First-principles data

Formula & Space group & System & Method & Remark & Result \\
\hline
TaNbRu₅Co & Immm, orthorhombic & - & PBE & - & density of states within about 0.4 eV of the Fermi level 1.121 states/eV per atom \\
face-centered cubic elemental silver & - & - & SCAN & doubtful & density of states within about 0.4 eV of the Fermi level 0.261 states/eV per atom \\
MgRh6P4 & P-6m2 & As substituting for P (9-fold site), 1 in 12 & PBEsol & - & density of states within about 0.4 eV of the Fermi level 0.444 states/eV per atom \\
litharge-type stannous oxide & - & - & r2SCAN+rVV10 & - & density of states within about 0.4 eV of the Fermi level 0.044 states/eV per atom; shear modulus (Hill average) 30.17 GPa; Young's modulus (Hill average) 73.54 GPa; elastic constant C11 105.7 GPa; elastic constant C12 91.08 GPa; elastic constant C13 12.31 GPa \\
Nb₆CN₂ & P3̄1m, trigonal & - & PBEsol & - & density of states within about 0.4 eV of the Fermi level 0.380 states/eV per atom \\
Ru₂RhCoAl₄ & P4/mmm, tetragonal & point defect Mo_{Ru}, 12.5% Mo-doped & PBE & - & density of states within about 0.4 eV of the Fermi level 0.484 states/eV per atom; spin polarisation near the Fermi level -2.90 %; net spin moment of the cell 2.799 μB; largest spin moment on one atom 1.233 μB \\
molybdenum mononitride & P6₃/mmc, hexagonal & point defect W_{Mo} (site 1 of 2), 1-in-16 doping, with -0.8% equibiaxial strain parallel to (0001) & r2SCAN & - & density of states within about 0.4 eV of the Fermi level 0.373 states/eV per atom \\
In₂AlN₂As & Pm, monoclinic & - & PBEsol & - & density of states within about 0.4 eV of the Fermi level 0.117 states/eV per atom \\